DFT results

At the GGA-PBE level, BaOs2Si2 (I4/mmm) shows a magnetic moment of 0.00 μB per atom. At the r²SCAN level, tetragonal AcPt2Sn2 (I4/mmm, tetragonal) shows a magnetic moment of 0.00 μB per atom.